DFT (r2SCAN) predicts that rhombohedral YbAu3Ga7 in R-3c has a number of 5d electrons per ytterbium atom in filled states of 2.0, a normalized first moment of the occupied Yb 5d projected density of states about EF of -3.81 eV, a number of 4f electrons per ytterbium atom in filled states of 13.7, a normalized first moment of the occupied Yb 4f projected density of states about EF of -0.29 eV, a number of 5d electrons per gold atom in filled states of 9.4 and a normalized first moment of the occupied Au 5d projected density of states about EF of -5.65 eV. DFT (r2SCAN) gives triclinic Ta3Ni7 in P-1 a number of 5d electrons per tantalum atom in filled states of 4.1, a normalized first moment of the occupied Ta 5d projected density of states about EF of -3.18 eV, a number of 3d electrons per nickel atom in filled states of 8.8 and a normalized first moment of the occupied Ni 3d projected density of states about EF of -2.42 eV. DFT (r2SCAN) predicts that tetragonal Sc6MgAl2 in P4_2/mnm has a number of 3d electrons per scandium atom in filled states of 1.9, a normalized first moment of the occupied Sc 3d projected density of states about EF of -0.98 eV, a number of 3p electrons per aluminum atom in filled states of 2.9 and a normalized first moment of the occupied Al 3p projected density of states about EF of -1.91 eV. r2SCAN+rVV10 predicts that monoclinic KTl2AcBr6 in P2_1/c has a number of 5f electrons per actinium atom in filled states of 0.4, an Ac 5f-band center vs. VBM (occupied states) of -1.28 eV, a number of 4p electrons per bromine atom in filled states of 5.4 and a Br 4p-band center vs. VBM (occupied states) of -1.43 eV. r2SCAN+rVV10 gives monoclinic SrYCuTe3 in P2_1/m a number of 4d electrons per yttrium atom in filled states of 1.9, a number of 3d electrons per copper atom in filled states of 9.9, a Cu 3d-band center vs. VBM (occupied states) of -2.24 eV, a number of 5s electrons per tellurium atom in filled states of 1.8, a Te 5s-band center vs. VBM (occupied states) of -11.17 eV and a number of 5p electrons per tellurium atom in filled states of 4.9. r2SCAN+rVV10 gives monoclinic Y6Sb2AsTe3 in C2/m a number of 4d electrons per yttrium atom in filled states of 2.1, a number of 5s electrons per antimony atom in filled states of 1.5, a normalized first moment of the occupied Sb 5s projected density of states about EF of -9.97 eV, a number of 5p electrons per antimony atom in filled states of 3.9, a normalized first moment of the occupied Sb 5p projected density of states about EF of -3.03 eV and a number of 4s electrons per arsenic atom in filled states of 1.5. r2SCAN+U predicts that monoclinic SrCr2(SeO3)4 in P2/m has a number of 3d electrons per chromium atom in filled states of 4.1, a Cr 3d-band center vs. VBM (occupied states) of -2.08 eV, a number of 4p electrons per selenium atom in filled states of 2.1, a Se 4p-band center vs. VBM (occupied states) of -5.23 eV, a number of 2p electrons per oxygen atom in filled states of 4.9 and an O 2p-band center vs. VBM (occupied states) of -3.22 eV. DFT (r2SCAN) predicts that Ba3Ag2Sn2 in C2/m has a number of 5p electrons per barium atom in filled states of 6.0, a normalized first moment of the occupied Ba 5p projected density of states about EF of -13.93 eV, a number of 4d electrons per silver atom in filled states of 9.9, a normalized first moment of the occupied Ag 4d projected density of states about EF of -4.66 eV, a number of 5s electrons per tin atom in filled states of 1.7 and a normalized first moment of the occupied Sn 5s projected density of states about EF of -6.75 eV. DFT (r2SCAN) gives tetragonal Hf2MnCo2Al5 in P4/mbm a number of 3p electrons per aluminum atom in filled states of 2.4 and a normalized first moment of the occupied Al 3p projected density of states about EF of -3.69 eV. DFT (r2SCAN) predicts that Ca2Sc2Sb2O in I4/mmm has a number of 3d electrons per scandium atom in filled states of 1.8, a normalized first moment of the occupied Sc 3d projected density of states about EF of -2.70 eV, a number of 5s electrons per antimony atom in filled states of 1.7, a normalized first moment of the occupied Sb 5s projected density of states about EF of -10.23 eV, a number of 5p electrons per antimony atom in filled states of 4.6 and a normalized first moment of the occupied Sb 5p projected density of states about EF of -3.31 eV. r2SCAN+rVV10 predicts that rhombohedral Ag3TeSe3Cl in R3m has a number of 4d electrons per silver atom in filled states of 9.8, an Ag 4d-band center vs. VBM (occupied states) of -3.38 eV, a number of 5s electrons per tellurium atom in filled states of 1.8, a Te 5s-band center vs. VBM (occupied states) of -12.40 eV, a number of 5p electrons per tellurium atom in filled states of 3.4 and a number of 4p electrons per selenium atom in filled states of 4.6. r2SCAN+U predicts that rhombohedral ScTiV2O6 in R3 has a number of 2p electrons per oxygen atom in filled states of 5.0 and an O 2p-band center vs. VBM (occupied states) of -4.99 eV.